Simulation summary

At the r2SCAN on HSE06 geometries level, Ba on Hf's site next to interstitial H in monoclinic HfO2 in P21/c (charge 0, spin 1/2, about C1 symmetry, nucleus: Hf with 8 O at 2.04 to 2.88 Å, 2.15 Å from the atom with the most spin) (remark: this charge is never the stable one; the isotropic part lacks core polarization) shows a ¹⁷⁷Hf Fermi contact hyperfine interaction of -10.1 MHz and a ¹⁷⁷Hf anisotropic hyperfine parameter b (A∥ = a + 2b) of -0.55 MHz.